First-principles data

We ran r2SCAN+rVV10 with HSE06 band edges on a Pt(100) contact on In4Te3(010) (remark: this method failed a lab check: a barrier's change between two metals on one substrate) and found that its n-type barrier height is 0.20 eV and its p-type barrier height is 0.26 eV. We ran r2SCAN with HSE06 band edges on diamond(110) contacted by ZrN (remark: this method failed its lab check) and found that its n-type barrier height is 4.28 eV and its p-type barrier height is 1.01 eV. We ran r2SCAN with hybrid band edges on amorphous Hf0.6B0.4O1.8 on GaN (remark: a learned potential made the glass; this method failed a lab check: barrier for electrons) and found that its band offset CBM(Hf0.6B0.4O1.8) − CBM(GaN) is 2.613 eV. We ran r2SCAN with HSE06 band edges on Si(110) contacted by NbSn2 (remark: this method failed its lab check) and found that its n-type barrier height is 0.56 eV and its p-type barrier height is 0.56 eV. We ran r2SCAN+rVV10 with HSE06 band edges on a LaZn(100) contact on AgYTe2(001) (remark: this method failed a lab check: a barrier's change between two metals on one substrate) and found that its n-type barrier height is 0.24 eV and its p-type barrier height is 1.20 eV. We ran r2SCAN with HSE06 band edges on GaSb(001) contacted by Ta (remark: this method failed a lab check: a barrier's change between two contacts on one III–V crystal; this method failed a lab check: a barrier's change between two nitrides or other such compounds on Si or Ge) and found that its n-type barrier height is 0.48 eV and its p-type barrier height is 0.06 eV. We ran r2SCAN on B_Ge at the PdGe(001)/Ge(111) interface (1.2×10¹⁴ cm⁻²) (remark: the Fermi level reaches a band edge; an idealized interface; this method failed its lab check) and found that its electron SBH is 0.35 eV and its hole Schottky barrier height is 0.00 eV. We ran r2SCAN+rVV10 with HSE06 band edges on a Cr(110) coating on ThO2(111) and found that its n-type barrier height is 1.74 eV. When GaAs(001) contacted by Ag is calculated with r2SCAN with HSE06 band edges (remark: this method failed a lab check: a barrier's change between two contacts on one III–V crystal; this method failed a lab check: a barrier's change between two nitrides or other such compounds on Si or Ge), the n-type barrier height is 0.77 eV and the p-type barrier height is 0.45 eV. Experimentally, Ag on GaAs has a Schottky barrier for electrons of 0.88 eV ((100) face, n-type) and a Schottky barrier for holes of 0.63 eV (300 K). When c-BN(001) contacted by YC2 is calculated with r2SCAN with HSE06 band edges (remark: this method failed its lab check), the n-type barrier height is 2.96 eV and the p-type barrier height is 2.82 eV. When Fm-3m Cu(111) on Fdd2 Au2O3(110) is calculated with r2SCAN+rVV10 with HSE06 band edges (remark: this method failed a lab check: a barrier's change between two metals on one substrate), the n-type barrier height is 1.39 eV and the p-type barrier height is 1.11 eV. We ran r2SCAN+rVV10 with HSE06 band edges on Sn(100)/single-layer WSSe (Se side down) (remark: this method failed a lab check: a barrier's change between two contacts, against spectra) and found that its n-type barrier height is 1.02 eV and its p-type barrier height is 0.91 eV.